{"compound": "niobium subnitride (Nb₂N)", "space_group": "P3̄1m", "system": "osmium diffusing by the vacancy mechanism, on Nb's site, paired with a vacancy of Nb", "method": "optB86b-vdW on r²SCAN geometries", "remark": "not checked against measurements", "solute–vacancy binding enthalpy at 0 K (positive when the pair is bound) [eV]": 0.51}
{"compound": "OsAl", "space_group": "Pm3̄m", "system": "silver diffusing by the vacancy mechanism, on Os's site, paired with a vacancy of Os", "method": "DFT (r2SCAN)", "remark": "not checked against measurements", "solute–vacancy binding enthalpy at 0 K (positive when the pair is bound) [eV]": 0.29}
{"compound": "ruthenium monoaluminide (RuAl)", "space_group": "Pm3̄m", "system": "indium diffusing by the vacancy mechanism, on Ru's site, paired with a vacancy of Ru", "method": "PBEsol on r²SCAN geometries", "remark": "not checked against measurements", "solute–vacancy binding enthalpy at 0 K (positive when the pair is bound) [eV]": 0.22}
{"compound": "NbN", "space_group": "P-6m2", "system": "Bi migration by the vacancy mechanism, on Nb's site, paired with a vacancy of Nb", "method": "PBEsol on r²SCAN geometries", "remark": "not checked against measurements", "solute–vacancy binding enthalpy at 0 K (positive when the pair is bound) [eV]": 0.63}
{"compound": "titanium monosilicide (TiSi)", "space_group": "Pnma", "system": "lanthanum diffusing by the vacancy mechanism, on Si's site, paired with a vacancy of Si, axes b < c < a", "method": "RPBE on r²SCAN geometries", "remark": "not checked against measurements; the host rearranges differently round the pair and the lone vacancy; in the lowest pair an atom of Ti has filled the Si vacancy and left its own site empty", "solute–vacancy binding enthalpy at 0 K (positive when the pair is bound) [eV]": 2.10}
{"compound": "CoSi2", "space_group": "Fm-3m", "system": "Ir migration by the vacancy mechanism, starting from Ir on Si's site and a vacancy of Si, whose lowest pair has Ir moved to Co's site", "method": "RPBE on r²SCAN geometries", "remark": "not checked against measurements; the host rearranges differently round the pair and the lone vacancy", "solute–vacancy binding enthalpy at 0 K (positive when the pair is bound) [eV]": 0.53}
{"compound": "tantalum(III) nitride (TaN)", "space_group": "P6̄m2", "system": "lithium diffusing by the vacancy mechanism, on Ta's site, paired with a vacancy of Ta", "method": "RPBE on r²SCAN geometries", "remark": "not checked against measurements; a structure wasn't relaxed in its final electronic state", "solute–vacancy binding enthalpy at 0 K (positive when the pair is bound) [eV]": 0.75}
{"compound": "vanadium(III) nitride (VN)", "space_group": "P6̄m2", "system": "sodium diffusing by the vacancy mechanism, on V's site, paired with a vacancy of V", "method": "RPBE on r²SCAN geometries", "remark": "not checked against measurements; a structure wasn't relaxed in its final electronic state", "solute–vacancy binding enthalpy at 0 K (positive when the pair is bound) [eV]": 0.53}
{"compound": "divanadium nitride (V₂N)", "space_group": "P3̄1m", "system": "potassium diffusing by the vacancy mechanism, on V's site, paired with a vacancy of V", "method": "optB86b-vdW on r²SCAN geometries", "remark": "not checked against measurements", "solute–vacancy binding enthalpy at 0 K (positive when the pair is bound) [eV]": 2.78}
{"compound": "zirconium(IV) carbide (ZrC)", "space_group": "Fm3̄m", "system": "niobium diffusing by the vacancy mechanism, on Zr's site, paired with a vacancy of Zr", "method": "RPBE on r²SCAN geometries", "remark": "not checked against measurements", "solute–vacancy binding enthalpy at 0 K (positive when the pair is bound) [eV]": 0.26}
{"compound": "Nb₄N₃", "space_group": "I4/mmm", "system": "zinc diffusing by the vacancy mechanism, on Nb's site, paired with a vacancy of Nb", "method": "optB86b-vdW on r²SCAN geometries", "remark": "not checked against measurements", "solute–vacancy binding enthalpy at 0 K (positive when the pair is bound) [eV]": 0.20}
{"compound": "RhSi", "space_group": "Pnma", "system": "Mg migration by the vacancy mechanism, on Si's site, paired with a vacancy of Si, axes b < a < c", "method": "RPBE on r²SCAN geometries", "remark": "not checked against measurements", "solute–vacancy binding enthalpy at 0 K (positive when the pair is bound) [eV]": 0.26}